Calculated properties

We ran r²SCAN on Hf on Y's site next to interstitial O in cubic Y2O3 (space group Ia-3) (charge +1, on the Y site with 6 O at 2.25 to 2.33 Å, atom: O with 1 O at 1.49 Å, 1 Hf at 2.13 Å and 2 Y at 2.28 to 2.45 Å, part of the defect) and found that its QTAIM atomic charge of O in the ground state is -0.74 e and its Bader charge difference Δq of O (defective minus pristine crystal) is 0.73 e.
We ran r2SCAN on r2SCAN+rVV10 geometries on an O atom (in C5HF6O2; bonded to C, and to Hf of the surface) of reacted hexafluoroacetylacetone (enol) (split into C5HF6O2 (on Hf) and H (on O)) on hydroxylated monoclinic HfO2(-111), with 2.3 terminal OH, 2.3 bridging OH and 2.3 H2O per nm² (coverage 0.76 per nm²) (remark: other products may be lower) and found that its Q_Bader of O (ground state) is -1.24 e, its Q_Bader of O (final state, incl. core-hole charge) is -0.74 e and its increase in the adsorbate's Bader electron population with the core hole (an overestimate of the charge transfer) is 0.13.
When an O atom (bonded to 3 Al at 1.77 to 2.11 Å; 2.1 Å from the defect's centre; 3.4 Å into the amorphous Al2O3 from the electrode's outer plane) at an O vacancy (2.0 Å into the amorphous Al2O3 from the electrode's outer plane) in a stack of TaN(001)/a-Al2O3/TaN(001) (+4.8 O/nm²) is calculated with r²SCAN (remark: one small model of the interface; the stack has a lower, rebuilt form; includes a wider rearrangement of the stack), the topological (Bader) charge of O in the ground state is -1.72 e and the number of extra electrons on the core-ionised atom in bands within approximately 1 eV of the Fermi level is 0.00.
When interstitial hydrogen next to a lithium atom occupying a gallium lattice site in beta-gallium(III) oxide (-1 charge state, on the gallium site with 4 oxygen neighbors between 1.84 and 1.87 Å) is calculated with r²SCAN, the Bader effective charge of an individual O atom at a distance of 1.2 Å from the defect center is -1.32 e, the Bader effective charge of an individual O atom at a distance of 2.1 Å from the defect center is -1.32 e, the mean Bader charge on 2 O atoms at 2.5 Å from the defect centre is -1.32 e, the mean Bader charge on 2 O atoms at 2.7 Å from the defect centre is -1.31 e, the mean Bader charge on 3 Ga atoms at 2.9 Å from the defect centre is 2.00 e and the mean Bader charge on 2 Ga atoms at 3.1 Å from the defect centre is 1.90 e.
We ran r2SCAN on r2SCAN+rVV10 geometries on a surface O atom (bonded to 2 La, and to Hf of the adsorbate; 0.2 Å below the adsorbate-free surface's top heavy atom) beside the adsorbed product of the step O-Hf(NMe2)3* + H2O → O-Hf(NMe2)2(OH)* + HNMe2 (earlier: Hf(NMe2)4 binds at O-H and loses NMe2 as HNMe2) on hexagonal La2O3(0001) hydroxylated to 10.0 OH groups/nm² (areal coverage of 0.83 per square nanometer) (remark: one of several forms of this termination; the surface is metastable, as it has a lower form; the product may have lower forms; a little less sure, as it converged slowly) and found that its Q_Bader of O (final state, incl. core-hole charge) is -0.80 e.
We ran r2SCAN on r2SCAN+rVV10 geometries on an O atom (in C7H6O; bonded to C, and to Si of the surface) of reacted benzaldehyde (turned into C8H9O (with CH3 from the slab, on Si)) on a-SiO2 with 2.1 OSiMe3/nm² and 2.1 OH/nm² (areal coverage of 0.69 per square nanometer) (remark: one small patch, and a learned potential made the glass; the surface is metastable, as it has a lower form; other products may be lower) and found that its Q_Bader of O (ground state) is -1.39 e, its Q_Bader of O (final state, incl. core-hole charge) is -0.79 e and its increase in the adsorbate's Bader electron population with the core hole (an overestimate of the charge transfer) is 0.33.
We ran r2SCAN on r2SCAN+rVV10 geometries on an O atom (in C2H5O; bonded to C, and to 2 In of the surface) of the adsorbed product of the step OH* + EtOH → OEt* + H2O on bixbyite-phase In2O3(111) after hydroxylation, with 3.4 OH/nm² in bridging positions (areal coverage of 0.56 per square nanometer) (remark: the product may have lower forms) and found that its Q_Bader of O (ground state) is -1.22 e, its Q_Bader of O (final state, incl. core-hole charge) is -0.74 e and its increase in the adsorbate's Bader electron population with the core hole (an overestimate of the charge transfer) is 0.29.
We ran r2SCAN on r2SCAN+rVV10 geometries on a surface O atom (bonded to H and Al; accepting an H bond from O; level with the adsorbate-free surface's top heavy atom) beside reacted acetic acid (split into C2H3O2 (on Al) and H (on O)) on AlN(0001) with 75% OH and 25% H2O on the top-layer Al sites (areal coverage of 1.00 per square nanometer) (remark: the slab has an unscreened polarization field; the surface is metastable, as it has a lower form; other products may be lower) and found that its Q_Bader of O (ground state) is -1.44 e and its Q_Bader of O (final state, incl. core-hole charge) is -0.84 e.